Computed values

formula & space group & system & functional & remark & result \\
\hline
dititanium nitride & P42/mnm & Fe_{Ti}, rich limits from the elemental reference phases or the onset of spontaneous vacancy formation, neglecting secondary compound phases & RPBE on r2SCAN geometries & not checked against measurements & heat of solution of bulk iron at the Ti-rich limit 2.09 eV; heat of solution of bulk iron at the N-rich limit 0.31 eV \\
chlorinated α-Al2O3(0001) with 5.1 terminal Cl and 5.1 bridging OH per nm² & - & reaction O-H* + InMe3 → O-InMe2* + CH4 (first ligand exchange), slab area 1.37 nm² per cell & rev-vdW-DF2//r2SCAN+rVV10 & not checked against measurements & ΔE_rxn (separated reactants → separated products) -1.25 eV \\
Al3 Ni1 & Pnma & O_{i}–V_{Ni} center & RPBE & not checked against measurements; a lower pair with a displaced host atom isn't counted & formation energy relative to the most stable O site in the extreme Al-rich limit, where a native defect has zero formation energy 0.00 eV; formation energy relative to the most stable O site in the extreme Ni-rich limit, where a native defect has zero formation energy 0.92 eV; formation energy relative to the most stable O site, at the midpoint of the chemical potential range 0.07 eV \\
amorphous oxide of Ga and Zn in the atomic ratio 5:1 & - & O atom (of a hydroxyl; neighbours Ga at 1.87 Å (which has 4 O), Ga at 2.19 Å (5 O); H at 0.972 Å; 0.97 Å from the defect) at interstitial H (charge +1; as a hydroxyl; nearest metals Ga at 2.3 Å, Ga at 2.8 Å, Ga at 2.9 Å, Zn at 2.9 Å and Ga at 3.1 Å) & LAK ΔSCF on r2SCAN geometries & a learned potential made the glass; without the cell's charged background, about 0.2 eV higher per unit of positive charge & O 1s XPS binding energy shift vs. the mean over O atoms in the defect-free film 1.52 eV \\
activated complex for chlorine diffusion into the (0001) face of Ti5Si3 terminated by silicon and titanium & - & 2.1 × 10¹⁴ Cl atoms/cm², between the preferred subsurface site in the top 2.15 Å and the preferred site 2.15–4.3 Å deep & rev-vdW-DF2 & - & lower of the two Cl vibrational frequencies perpendicular to the path (host atoms fixed) 403 cm-1; Cl vib. freq. (fixed host, higher of 2 modes ⊥ to path) 406 cm-1 \\
bare (001)-oriented monoclinic ZrO2 surface & - & etch step *ZrBr2 + HBr(g) → *ZrBr2-Br + H (on 1 O), where Br is shared with Zr (HBr splitting its H-Br bond; once the site has reacted with 2 HBr), supercell cross-section 1.07 nm² & HSE06-D3(BJ)//r2SCAN+rVV10 & the surface is metastable, as it has a lower form & computed initial thin-slab band gap including surface states 4.12 eV; E_HOMO (slab, before reaction, vs. vacuum) -7.47 eV; vacuum-aligned LUMO level of the starting slab -3.36 eV \\
germanium & - & As_{Ge}–V_{Ge} center, at the measured lattice, charge 0, spin 1/2, about Cs symmetry, nucleus: Ge with 3 Ge at 2.47 to 2.48 Å, with the most spin & PBEsol on HSE06 geometries & probably depends on the cell's size; sensitive to the k-mesh & atomic spin population (Voronoi partitioning) 0.191 electrons \\
GaN(10-10), with one NH2 on each top Ga and one H on each top N & - & etch step *Ga + *NH2 + HCl(g) + H2O(g) → *Ga-Cl + H2O(g) + NH3(g) (HCl turning NH2 into NH3, with H2O as the proton's relay), 0.99 nm² cell & r2SCAN+rVV10 & - & Δμ⊥ per cell (outward positive, post-step minus pre-step surface, any gas product gone) -0.21 e Å \\
amorphous phase of In-Ga-Zn-O with 3:2:1 cation stoichiometry & - & Ga atom (bonded to 5 O; 3.79 Å from the defect) at an O vacancy holding two H (charge 0; as two H on metals; the missing O was bonded to 2 In and 2 Ga; nearest metals Ga at 1.6 Å, Ga at 1.9 Å, In at 2.9 Å, In at 3.4 Å and In at 3.5 Å) & r2SCAN & not checked against measurements; a learned potential made the glass; includes a lasting rearrangement of the glass; with the core hole its sign may differ & initial-state ΔBE(Ga 1s) vs. the Ga mean in the defect-free film 0.01 eV; change in the atom's initial-state Ga 1s binding energy on introducing the defect 0.44 eV \\
Mg,W-codoped polar orthorhombic ZrO2 (Pca2₁) with 6.25% Mg and 6.25% W on the cation sites & - & fully relaxed Zr28Mg2W2O64 supercell, one special quasi-random structure & r2SCAN+rVV10 & - & effective coordination number of oxygen 3.3; mean bond length around O 2.120 Å \\
near-interface O vacancy in SiO2/GaN(1-100) & - & a-SiO2 side, 1.5 Å from interface 1, site with 2 Si nearest neighbors & HISS & one site in one model; a metastable level in HSE06; a nearby site is lower; a lower state of another sort isn't counted; the same calculation in HSE06 missed its lab check & +1/0 CTL relative to the GaN VBM 1.37 eV \\
NbSi2 & P6222 & Mo migration by the vacancy mechanism, on Nb's site, paired with a vacancy of Nb & RPBE on r2SCAN geometries & the same calculation in r2SCAN missed its lab check; an upper bound & extrinsic diffusion activation energy (fixed vacancy concentration) 4.71 eV \\
cubic diamond (Fd-3m) with 3.12% substitution of C by N (dopant density 5.5×10²¹ cm⁻³) & - & periodically repeated neutral impurity with 3m point symmetry, at the pure host's r2SCAN lattice constants, SOC not included & HSE06 on r2SCAN geometries & not checked against measurements; the valence band edge is ill-defined & computed mean in-gap impurity-band position ⟨EIB⟩ − E_VBM (majority spin) 2.37 eV; computed lower edge of the majority-spin in-gap impurity band relative to the VBM 1.93 eV; computed height of the majority-spin in-gap dopant band top above the VB edge 2.69 eV; fractional occupation of the majority-spin impurity band in the band gap 100 %; in-gap IB weight on N (majority spin, ↑) 27 %; proportion of the impurity-induced majority-spin gap states on the nitrogen atom's nearest neighbours 48 % \\
wurtzite AlN with Zn on 8.33% of the cation sites and Ti on 8.33% of the cation sites & - & (0001) film at -2% biaxial strain, one quasi-random Al40Zn4Ti4N48 cell, lowest unconstrained path found for polarization reversal in 48 formula units & HSE06 on r2SCAN+rVV10 geometries & - & computed E_gap (at the transition state) 2.71 eV \\
bare rutile TiO2(110) & - & ordered monolayer of the carboxylic acid C8H8O2 (R-COOH → RCOO* + H*, R = benzyl, H* on a surface anion), 5.23 molecules per nm², 2 per cell & rev-vdW-DF2 & this kind of calculation missed its lab check; sensitive to the slab's thickness; not every molecule is bonded to the surface; protons moved, so the layer isn't quite the equation's product & height of the monolayer's topmost atom above that of the uncoated surface, excluding hydrogen atoms 7.1 Å \\
amorphous oxide of In and Zn in the atomic ratio 1:2 & - & O atom (bonded to 1 In and 4 Zn; 2.67 Å from the defect) at an O vacancy holding one H (charge +1; as H on metal; the missing O was bonded to 3 Zn; nearest metals Zn at 1.7 Å, Zn at 1.8 Å, Zn at 2.7 Å, Zn at 2.9 Å and Zn at 3.2 Å) & r2SCAN & not checked against measurements; a learned potential made the glass; without the cell's charged background, about 0.2 eV higher per unit of positive charge; with the core hole its sign may differ & initial-state ΔBE(O 1s) vs. the O mean in the defect-free film 0.10 eV; change in the atom's initial-state O 1s binding energy on introducing the defect 0.12 eV \\
substitutional Al at the Σ5(210)[001] symmetric tilt grain boundary in fcc Cu & - & areal density of 1 Al per 0.14 nm² of interface, extension normal to the interface at 0 K, in-plane cell vectors frozen, 30-site bicrystal, minimum width 3.6 Å, interfaces 12 Å apart, strain relative to the Al-free bicrystal length, tensile stress positive & RPBE & not fully relaxed & normal stress at 24% strain 10.1 GPa \\
α-cristobalite SiO2(101) terminated by 4.9 non-geminal single silanol groups per nm² & - & reaction O-Sb(NMe2)2* + H2O → O-Sb(NMe2)(OH)* + HNMe2 (co-reactant's ligand exchange; following O-H* + Sb(NMe2)3 → O-Sb(NMe2)2* + HNMe2; the grafted Sb is bonded to one O of the surface), periodic surface cell, 1.63 nm² & HSE06-D3(BJ)//r2SCAN+rVV10 & not checked against measurements & precursor-state adsorption energy before reaction (negative = bound) -0.67 eV \\
non-crystalline ZrSiO4 & - & one N2 molecule, at one cell's bottleneck, in a ring of 2 Zr, 3 Si and 5 O atoms, centred 1.85 Å from the nearest atom of the undisturbed glass, closest contact N to O 2.26 Å, at the transition state & r2SCAN+rVV10 & a learned potential made the glass & net AIM charge on the molecule -0.13 e; intramolecular bond distance 1.124 Å; largest single-atom displacement of the glass network 0.70 Å; strain energy E_strain of the host glass 1.15 eV \\
Ga vacancy near the pseudomorphic Al0.5Ga0.5N/GaN(0001) interface & - & d = 6.2 Å from interface 1 into GaN, (0001) Ga-face of GaN abutting Al0.5Ga0.5N, NN: 4 N & r2SCAN & one site in one model; one charge is only metastable; the defect moves or rebonds away from this site; a broken-symmetry spin state; the same calculation in HSE06 missed its lab check & +2/+1 CTL relative to the GaN VBM -0.02 eV \\
monoclinic hafnium oxide & - & Ca_{Hf}–N_{O} center, charge +1, spin 1, on the O site with 3 Hf at a mean 2.08 Å, about C1 symmetry, nucleus: Hf with 7 O at 2.03 to 2.36 Å, 3.13 Å from the atom with the most spin & r2SCAN on HSE06 geometries & - & atomic spin population (Voronoi partitioning) 0.015 electrons \\
(001)-oriented polar orthorhombic Hf0.5Zr0.5O2 (space group Pca2_1) between short-circuited titanium-terminated TiB2(0001) electrodes & - & 8 cation planes thick, ordered alloy, AlB2-type TiB2 strained to fit the film, abrupt single-domain model, polarization counted from cubic fluorite, polarized from bottom to top, with one O moved from the film's outermost layer into the electrode at the top interface, one per 79 Å², neutral cell, planes counted from the interface that the polarization points away from & r2SCAN+rVV10 & not checked against measurements & average Bader charge of the cations in cation plane 7 2.38 e; average Bader charge of the cations in cation plane 8 1.89 e \\
ordered AlSb0.125As0.875 & F-43m & P_{Sb}, ordered compound, μi set to the pure elements & HSE06 & not checked against measurements & formation energy with the Fermi level at midgap -1.25 eV; preferred defect charge q with the electron chemical potential at mid-gap 0.00 e; defect formation energy ΔHD,q (q = 0, EF = EV) -1.25 eV \\
diamond cubic Si & Fd-3m & Sb on Si's site next to interstitial Si, net spin 0 μB at charge +1 and 1 μB at charge 0, in a metastable form at charge +1 & HSE06 & it has rearranged away from the named sites & mass-weighted displacement ΔQ between charge states +1 and 0 1.28 amu^½ Å; largest single-atom relaxation between charge states +1 and 0 0.09 Å \\
amorphous oxide of In and Zn in the atomic ratio 2:1 & - & Zn atom (bonded to 5 O; 2.85 Å from the defect) at interstitial H (charge -1; as H on metal; nearest metals Zn at 1.9 Å, In at 2.0 Å, Zn at 2.1 Å, Zn at 2.8 Å and In at 3.3 Å) & r2SCAN & such values missed their lab check; a learned potential made the glass; usually not the lowest form at this charge & QCC C_Q for Zn-67 -23.3 MHz; ηQ 0.26 \\
amorphous oxide of In and Zn in the atomic ratio 1:1 & - & O atom (bonded to 2 In and 2 Zn; 3.00 Å from the defect) at an O vacancy with one H 3.6 Å away (charge -1; as H on metal; the missing O was bonded to 1 In and 3 Zn; the metals nearest to the vacant site are In at 2.0 Å, Zn at 2.1 Å, In at 2.4 Å, In at 2.6 Å and Zn at 3.1 Å) & r2SCAN & not checked against measurements; a learned potential made the glass; it may ionize in a larger cell; metals trap two of the electrons, and in HSE06 such forms are almost never as stable as charge +1; without the cell's charged background, about 0.2 eV higher per unit of positive charge; with the core hole its sign may differ & initial-state ΔBE(O 1s) vs. the O mean in the defect-free film 0.04 eV; change in the atom's initial-state O 1s binding energy on introducing the defect 0.25 eV \\
step in which adsorbed CH2CHCH and adsorbed O react to give adsorbed CH2CCH and adsorbed OH on Rh(100) & - & - & rev-vdW-DF2 & not checked against measurements & ΔE_rxn (species adsorbed separately) -0.37 eV \\
ZrB2 & P6/mmm & Na on Zr's site, rich limits set by the pure elements or spontaneous vacancies, ignoring other compounds & PBEsol on r2SCAN geometries & not checked against measurements; may not be converged with the cell's size & heat of solution of bulk sodium at the Zr-rich limit 4.60 eV; heat of solution of bulk sodium at the B-rich limit 1.36 eV \\
S_i in bcc Mo at the asymmetric Σ75 GB (3 -4 0)/(2 -11 10), 52.2° & - & site ranked 49 of 93 by stability with a machine-learned interatomic potential (1 = most stable), 0.67 solute atoms/nm² & LAK + Landauer transport & the same calculation in r2SCAN missed its lab check on pure metals' clean boundaries & additional specific resistance due to the solute 0.050 fΩ m²; area-normalized resistance 1.05 fΩ m²; mean reflection coefficient for electrons arriving from the (3 -4 0) grain 54.7 %; mean reflection coefficient for electrons arriving from the (2 -11 10) grain 54.0 %; G/A (Landauer) 0.5185 ×10¹⁵ S/m² \\
WC & P-6m2 & Ar trapped at a vacancy of C, Ar next to 6 W and 8 C & r2SCAN & not checked against measurements; the small cell strains the interstitial, raising its energy & vacancy trapping energy of interstitial argon neglecting zero-point energy (positive when trapping is favorable) 7.90 eV; ZPE-corrected binding energy of interstitial argon to the vacancy (positive for attraction) 7.89 eV \\
interstitial O in amorphous InGaZnO4 & - & mean over sites & HSE06 & a learned potential made the glass; not checked against measurements; it may sooner change its charge at most sites; a lower hop is often missed & lowest single-hop barrier (charge 0, the O-O bond passes to another pair of O) 1.31 eV \\
bare (111)-oriented aluminum surface & - & ordered monolayer of the thiol C12H26S (R-SH → RS* + ½ H2, R = dodecyl), packing density 3.63 molecules/nm², 1 per supercell & r2SCAN+rVV10 on rev-vdW-DF2 geometries & not checked against measurements & surface work function prior to functionalisation 4.17 eV \\